{"formula": "GaGePN₄ (11-20) surface", "sg": "R3, #146", "xc": "DFT (r2SCAN)", "surface energy [J/m2]": 1.8}
{"formula": "MoInN₂", "sg": "P3m1, #156", "case": "spin-orbit: if heavy", "xc": "DFT (r2SCAN)", "logarithmic mean energy of the phonons that couple in r2SCAN, with any correction for spin-orbit coupling [meV]": 36.9, "London penetration depth without defects in r2SCAN, with any correction for spin-orbit coupling [nm]": 69, "coherence length without defects in r2SCAN, with any correction for spin-orbit coupling [nm]": 47, "spread of the superconducting gap over the Fermi surface in r2SCAN, with any correction for spin-orbit coupling [%]": 51, "product of λ and the phonons' mean square energy in r2SCAN, with any correction for spin-orbit coupling [meV²]": 1821}
{"formula": "NbAlO₃", "sg": "P-6m2, #187", "xc": "r²SCAN, at 300 K with vibrations", "volume at 300 K with vibrations by r2SCAN [Å³ per atom]": 10.24}
{"formula": "Ni₄ZnO₅", "sg": "I4/m, #87", "xc": "r²SCAN+U", "formation energy [eV/atom]": -1.3}
{"formula": "FeVF4", "sg": "Cmmm", "xc": "r²SCAN+U", "bulk modulus [GPa]": 109}
{"formula": "Mn₃Co₃Ge₂Te₄", "sg": "P-6m2, #187", "xc": "DFT (PBEsol)", "calculated band gap [eV]": 0.0}
{"formula": "3R-tungsten disulfide", "sg": "R3m, #160", "measured": "WS2 (C7, P63/mmc): formation enthalpy -259.4 kJ/mol, or -0.8962 eV/atom (298.15 K)", "xc": "rev-vdW-DF2", "formation energy [eV/atom]": -0.9}
{"formula": "ZnSb₃O₈", "sg": "P-42₁m, #113", "xc": "DFT (r2SCAN)", "contrast of the reflectance between polarisations at 633 nm [points]": 9, "mean ε2 of the transitions between bands from 800 to 2500 nm": 1.9, "mean absorption of a small sphere in water from 700 to 1350 nm [μm² per μm³]": 9.4, "mean absorption of a small sphere in water from 400 to 700 nm [μm² per μm³]": 5.3}
{"formula": "Ag₄SbPS₆ (001) surface", "sg": "Cm, #8", "xc": "DFT (r2SCAN)", "remark": "perhaps lowered by a distortion", "surface energy [J/m2]": 0.2}
{"formula": "V₂TaSe₆", "sg": "P-31m, #162", "xc": "r²SCAN+rVV10", "net magnetic moment [μB/atom]": 0.3}
{"formula": "AgNa₅P₂", "sg": "Pmn2₁, #31", "xc": "DFT (r2SCAN)", "formation energy [eV/atom]": -0.4}
{"formula": "V₂OF₉", "sg": "P-1, #2", "case": "element: O", "xc": "BSE on r²SCAN", "depth of the O K edge's first peak under the conduction band by the Bethe-Salpeter equation [eV]": 3.2, "linear dichroism of the O K edge [Mb]": 9.17}
{"formula": "Ca2PbS3", "sg": "Cmcm", "xc": "r²SCAN+rVV10", "volume [Å³/atom]": 24}
{"formula": "actinium nitride", "sg": "P6₃mc, #186", "xc": "DFT (r2SCAN)", "volume [Å³/atom]": 25}
{"formula": "Al2B", "sg": "P-3m1", "xc": "DFT (LDA)", "volume [Å³/atom]": 12}
{"formula": "AlHgMgAgO₄", "sg": "P2/m, #10", "xc": "r²SCAN+rVV10", "formation energy [eV/atom]": -2.0}
{"formula": "W₂Y₃LaO₁₂", "sg": "P2₁/c, #14", "case": "temperature: 300", "xc": "Boltzmann equation in PET-MAD, on a structure that the potential relaxed and DFT didn't", "share of the lattice thermal conductivity that is tunnelling between modes at 300 K by the Boltzmann equation in a learned potential [%]": 27.00, "share of the heat-carrying phonons' scattering that is by four-phonon collisions at 300 K by the Boltzmann equation in a learned potential [%]": 2.0, "free path beyond which half of the heat is carried at 300 K by the Boltzmann equation in a learned potential [nm]": 18.7, "lattice thermal conductivity along a at 300 K by the Boltzmann equation in a learned potential [W/(m K)]": 2.39, "lattice thermal conductivity along b at 300 K by the Boltzmann equation in a learned potential [W/(m K)]": 2.02, "lattice thermal conductivity along c at 300 K by the Boltzmann equation in a learned potential [W/(m K)]": 2.59}
{"formula": "In₃O", "sg": "P-3m1, #164", "xc": "anisotropic Eliashberg theory in r²SCAN", "superconducting temperature by anisotropic Eliashberg theory in r2SCAN, with any correction for spin-orbit coupling [K]": 3.8}
{"formula": "Pd₃MgO₆", "sg": "Cmmm, #65", "case": "element: Mg", "xc": "harmonic phonons in HSE06 (as a correction to r²SCAN's)", "root-mean-square displacement of Mg along one axis at 0 K by HSE06 [Å]": 0.059, "root-mean-square displacement of Mg along one axis at 298 K by HSE06 [Å]": 0.096}
{"formula": "PbTi₆Te", "sg": "Pm-3, #200", "xc": "r²SCAN+rVV10", "density [g/cm³]": 7.17, "energy above competing phases [meV/atom]": 27, "cohesive energy [eV/atom]": 4.65, "states at Fermi level [per eV per atom]": 0.70}
{"formula": "Ni₂ZrB₂C", "sg": "I4/mmm, #139", "xc": "DFT (r2SCAN)", "bulk modulus [GPa]": 234}
{"formula": "V₂GaO₄F", "sg": "C2/m, #12", "case": "temperature: 300", "xc": "Boltzmann equation in PET-OMat, on a structure that the potential relaxed and DFT didn't", "remark": "without scattering by spins", "mean lattice thermal conductivity at 300 K by the Boltzmann equation in a learned potential [W/(m K)]": 12.88, "lattice thermal conductivity in its best direction at 300 K by the Boltzmann equation in a learned potential [W/(m K)]": 26.44, "lattice thermal conductivity in its worst direction at 300 K by the Boltzmann equation in a learned potential [W/(m K)]": 4.43, "ratio of the best direction's lattice thermal conductivity to the worst's at 300 K by the Boltzmann equation in a learned potential": 5.97, "mean lattice thermal conductivity with one isotope of each element at 300 K by the Boltzmann equation in a learned potential [W/(m K)]": 12.96, "lattice thermal conductivity along a at 300 K by the Boltzmann equation in a learned potential [W/(m K)]": 7.22}
{"formula": "TiHf₂N", "sg": "Immm, #71", "xc": "DFT (r2SCAN)", "formation energy [eV/atom]": -1.0}
{"formula": "GaHg₂AgTe₄", "sg": "Pmn2₁, #31", "xc": "Boltzmann equation in r²SCAN+rVV10", "share of the lattice thermal conductivity that is tunnelling between modes at 300 K by the Boltzmann equation in r2SCAN [%]": 21.23, "ratio of the best direction's lattice thermal conductivity to the worst's at 300 K by the Boltzmann equation in r2SCAN": 1.39, "lattice thermal conductivity in its worst direction at 300 K by the Boltzmann equation in r2SCAN [W/(m K)]": 0.37, "mean width of the phonons, as a share of their frequency, at 300 K by the Boltzmann equation in r2SCAN [%]": 6.82, "mean lattice thermal conductivity in r2SCAN with dispersion forces at 300 K [W/(m K)]": 0.46}
{"formula": "tetragonal thallium indium diselenide", "sg": "I4/mcm, #140", "case": "temperature: 300", "xc": "Boltzmann equation in PET-MAD, on a structure that the potential relaxed and DFT didn't", "mean width of the phonons, as a share of their frequency, at 300 K by the Boltzmann equation in a learned potential [%]": 21.90}
{"formula": "Sc₇Ag₃O₁₂", "sg": "P-31m, #162", "xc": "r²SCAN+rVV10", "volume [Å³/atom]": 13}
{"formula": "Cd₄Se₃S", "sg": "Pmn2₁, #31", "xc": "DFT (r2SCAN)", "shear modulus [GPa]": 15, "Young's modulus [GPa]": 42}
{"formula": "AgSi2SbAs2", "sg": "Cmc21", "xc": "Meep, on r²SCAN with the gap of HSE06", "wire-grid extinction ratio at 365 nm [dB]": 47.2, "wire-grid transmittance at 365 nm [%]": 60}
{"formula": "tin ditelluride", "sg": "P-3m1, #164", "xc": "vdW-DF3-opt2", "density [g/cm³]": 6.65, "energy above competing phases [meV/atom]": 68, "states at Fermi level [per eV per atom]": 0.55}
{"formula": "TiO2-OI", "sg": "Pbca", "measured": "static permittivity 78 (brookite, mean over directions)", "xc": "r²SCANh", "static dielectric constant": 30}
{"formula": "Na8PdGa", "sg": "P4/nmm", "xc": "DFT (r2SCAN)", "calculated band gap [eV]": 0.0}
{"formula": "AuTlTe (210) surface", "sg": "Pbca, #61", "xc": "DFT (r2SCAN)", "surface energy [J/m2]": 0.1}